Computed values

According to r²SCAN, 1:3:2 amorphous In-Ga-Zn oxide (In:Ga:Zn atomic ratio) (remark: a learned potential made the glass) has a ⟨d(In–O)⟩ of 2.171 Å, a ⟨d(Ga–O)⟩ of 1.879 Å, a ⟨d(Zn–O)⟩ of 2.010 Å, an average coordination number of indium of 5.41, an average coordination number of gallium of 4.24 and an average coordination number of zinc of 4.19.

At the rev-vdW-DF2 level, solid In2(C2H6NO)2(Me)4 (C2H6NO has SMILES CN(C)[O-]) (hypothetical molecular crystal, P21/c, primitive cell containing 2 f.u., structure prototype: the Ga analog) (remark: the real compound may be bridged, and far less volatile) shows an In-O bond length (avg.) of 2.146 Å, an In-C bond length (avg.) of 2.173 Å, an In-N bond length (avg.) of 2.324 Å, a closest approach of oxygen and hydrogen atoms in different molecules of 2.44 Å, a closest intermolecular H···H contact of 2.24 Å and a closest approach of carbon and hydrogen atoms in different molecules of 2.96 Å.

At the rev-vdW-DF2 level, solid In(C6H13O)3(C7H10N2) (C6H13O has SMILES CCC(C)([O-])CC, C7H10N2 has SMILES CN(C)c1ccncc1) (molecular solid, P21/c, 4 f.u. per primitive cell) shows an In-O bond length (avg.) of 2.055 Å, an In-N bond length (avg.) of 2.235 Å, a closest approach of oxygen and hydrogen atoms in different molecules of 2.28 Å, a closest intermolecular H···H contact of 2.20 Å and a closest approach of carbon and hydrogen atoms in different molecules of 2.78 Å.

According to r²SCAN, amorphous In-Ga-O (In:Ga = 3:1) (remark: a learned potential made the glass) has a ⟨d(In–O)⟩ of 2.187 Å, a ⟨d(Ga–O)⟩ of 1.908 Å, an average coordination number of indium of 5.61, an average coordination number of gallium of 4.49 and an average coordination number of oxygen of 3.55.